Calculated properties

1. orthorhombic molybdenum niobium nitride Mo₃NbN₄ (space group Cmmm): revPBE near-Fermi-level density of states (DOS, window half-width ≈ 0.2 eV) 0.613 states/eV per atom
2. CaLa2CrO6 (space group R-3): revPBE near-Fermi-level density of states (DOS, window half-width ≈ 0.2 eV) 0.595 states/eV per atom, spin polarisation in the vicinity of the Fermi level 100 %, largest atomic spin magnetic moment 1.890 μB
3. trigonal InGaNAs (space group P3m1), +0.5% (112̄0) biaxial strain: PBEsol near-Fermi-level density of states (DOS, window half-width ≈ 0.2 eV) 0.111 states/eV per atom, strain energy per atom 0.306 meV atom⁻¹, mean in-plane normal stress in the tension-positive convention 0.759 GPa
4. 1T-platinum diselenide: rev-vdW-DF2 near-Fermi-level density of states (DOS, window half-width ≈ 0.2 eV) 0.284 states/eV per atom, average band velocity magnitude at EF 4.321 10⁵ m/s
5. rhombohedral ruthenium cobalt silicide RuCo₃Si₄ (space group R3), under +1.5% shear between [0001] and [11̄00]: PBEsol near-Fermi-level density of states (DOS, window half-width ≈ 0.2 eV) 0.603 states/eV per atom, spin polarisation in the vicinity of the Fermi level -36.35 %, largest atomic spin magnetic moment 0.248 μB, strain energy per atom 0.866 meV atom⁻¹, stress in shear 1.653 GPa
6. monoclinic ordered Hf₀.₅Ti₀.₅Se₂ (space group C2/m): PBE+D3(BJ) near-Fermi-level density of states (DOS, window half-width ≈ 0.2 eV) 0.206 states/eV per atom
7. tetragonal cobalt iron nitride CoFeN₂ (space group P4̄m2), +2.4% biaxial strain parallel to (001), zero out-of-plane strain: PBEsol near-Fermi-level density of states (DOS, window half-width ≈ 0.2 eV) 0.686 states/eV per atom, average band velocity magnitude at EF 3.251 10⁵ m/s, strain energy per atom 19.44 meV atom⁻¹, mean in-plane normal stress in the tension-positive convention 13.35 GPa
8. WSiC2 (space group P63mc): revTPSS near-Fermi-level density of states (DOS, window half-width ≈ 0.2 eV) 0.471 states/eV per atom
9. cubic zirconium carbide, uniaxial [001] strain of +4.5%, laterally clamped: PBE near-Fermi-level density of states (DOS, window half-width ≈ 0.2 eV) 0.158 states/eV per atom, average band velocity magnitude at EF 5.502 10⁵ m/s, strain energy per atom 32.07 meV atom⁻¹, stress along the uniaxial loading direction (positive for tension) 16.22 GPa
10. trigonal titanium vanadium carbide TiVC (space group P3m1): PBE near-Fermi-level density of states (DOS, window half-width ≈ 0.2 eV) 1.146 states/eV per atom, average band velocity magnitude at EF 2.086 10⁵ m/s
11. antiperovskite Co₃InN, ε_[111] = -2%, uniaxial: PBE near-Fermi-level density of states (DOS, window half-width ≈ 0.2 eV) 0.588 states/eV per atom, spin polarisation in the vicinity of the Fermi level -38.53 %, largest atomic spin magnetic moment 0.956 μB, strain energy per atom 3.645 meV atom⁻¹, stress along the uniaxial loading direction (positive for tension) -4.850 GPa
12. hexagonal lutetium monosulfide (space group P6₃/mmc): PBE near-Fermi-level density of states (DOS, window half-width ≈ 0.2 eV) 0.613 states/eV per atom, average band velocity magnitude at EF 4.260 10⁵ m/s, G_Hill 52.23 GPa, E_VRH 133.5 GPa, energy relative to the rock-salt phase 91.85 meV atom⁻¹
13. tetragonal intermetallic MnAlPb (space group P4/nmm): PBEsol near-Fermi-level density of states (DOS, window half-width ≈ 0.2 eV) 0.509 states/eV per atom, spin polarisation in the vicinity of the Fermi level 8.91 %, largest atomic spin magnetic moment 2.278 μB
14. B2 ZnSc (space group Pm3̄m): PBE near-Fermi-level density of states (DOS, window half-width ≈ 0.2 eV) 0.958 states/eV per atom, average band velocity magnitude at EF 3.450 10⁵ m/s
15. hexagonal intermetallic CaAl₂ (space group P6/mmm), initially P3̄m1: LDA near-Fermi-level density of states (DOS, window half-width ≈ 0.2 eV) 0.442 states/eV per atom
16. cubic intermetallic LiRuZn₂ (space group Fm3̄m): PBE near-Fermi-level density of states (DOS, window half-width ≈ 0.2 eV) 0.438 states/eV per atom, average band velocity magnitude at EF 5.309 10⁵ m/s
17. trigonal NbSbI (space group P3m1), with the lattice vectors of NbAsI: r2SCAN near-Fermi-level density of states (DOS, window half-width ≈ 0.2 eV) 0.679 states/eV per atom, average band velocity magnitude at EF 4.300 10⁵ m/s
18. hexagonal intermetallic AgCu₂Sn (space group P6̄m2): LDA near-Fermi-level density of states (DOS, window half-width ≈ 0.2 eV) 0.417 states/eV per atom, average band velocity magnitude at EF 9.311 10⁵ m/s
19. orthorhombic TaNb₃C₂N₂ (space group Pmm2), -2.25% biaxial strain parallel to (100), zero out-of-plane strain: PBE (remark: doubtful: the k-mesh, or the interpolation on it, may be too coarse) near-Fermi-level density of states (DOS, window half-width ≈ 0.2 eV) 0.431 states/eV per atom
20. orthorhombic hafnium zirconium titanium nitride HfZr₂TiN₄ (space group Pmm2): PBEsol near-Fermi-level density of states (DOS, window half-width ≈ 0.2 eV) 0.353 states/eV per atom
21. monoclinic hafnium tungsten nitride Hf₂W₂N₅ (space group C2/m), +4.5% biaxial strain parallel to (001), zero out-of-plane strain: LDA near-Fermi-level density of states (DOS, window half-width ≈ 0.2 eV) 0.251 states/eV per atom, strain energy per atom 89.32 meV atom⁻¹, mean in-plane normal stress in the tension-positive convention 25.88 GPa
22. monoclinic ordered NiGe₀.₂₅Si₀.₇₅ (space group Pm): PBE+rVV10L near-Fermi-level density of states (DOS, window half-width ≈ 0.2 eV) 0.277 states/eV per atom
23. NiAs-type molybdenum mononitride: r2SCAN near-Fermi-level density of states (DOS, window half-width ≈ 0.2 eV) 0.438 states/eV per atom, average band velocity magnitude at EF 7.350 10⁵ m/s
24. Cr3Si-type V₃Ni, with the lattice vectors of V₃Pt: PBE near-Fermi-level density of states (DOS, window half-width ≈ 0.2 eV) 1.470 states/eV per atom, largest atomic spin magnetic moment 0.000 μB
25. Ru3Ir2Co (space group P-3m1), -1.5% uniaxial strain along [0001]: PBE near-Fermi-level density of states (DOS, window half-width ≈ 0.2 eV) 1.062 states/eV per atom, spin polarisation in the vicinity of the Fermi level -7.07 %, largest atomic spin magnetic moment 1.209 μB
26. hexagonal niobium disulfide (space group P6₃/mmc): LDA near-Fermi-level density of states (DOS, window half-width ≈ 0.2 eV) 0.832 states/eV per atom
27. hexagonal intermetallic Ti₃Bi (space group P6₃/mmc): r2SCAN near-Fermi-level density of states (DOS, window half-width ≈ 0.2 eV) 1.481 states/eV per atom
28. VTi3Si4 (space group Pmmm), +1% biaxial strain in the (001) plane: PBEsol near-Fermi-level density of states (DOS, window half-width ≈ 0.2 eV) 0.645 states/eV per atom, strain energy per atom 1.793 meV atom⁻¹, mean in-plane normal stress in the tension-positive convention 1.808 GPa
29. CuPt-ordered InGaSb2 (space group R3m): LDA (remark: doubtful) near-Fermi-level density of states (DOS, window half-width ≈ 0.2 eV) 0.026 states/eV per atom
30. orthorhombic platinum lead silicide Pt₂PbSi (space group Pmc2₁), with the lattice vectors of Pt₂GeSi: PBE near-Fermi-level density of states (DOS, window half-width ≈ 0.2 eV) 0.222 states/eV per atom
31. orthorhombic ordered Hf₀.₅Ti₀.₅Ge (space group Amm2), under +4.5% shear between [001] and [100]: rev-vdW-DF2 near-Fermi-level density of states (DOS, window half-width ≈ 0.2 eV) 0.487 states/eV per atom, average band velocity magnitude at EF 3.979 10⁵ m/s, strain energy per atom 1.313 meV atom⁻¹, stress in shear 0.413 GPa
32. rhombohedral ordered GaP₀.₅Sb₀.₅ (space group R3m), with the lattice vectors of Ga₂AsSb: PBE near-Fermi-level density of states (DOS, window half-width ≈ 0.2 eV) 0.060 states/eV per atom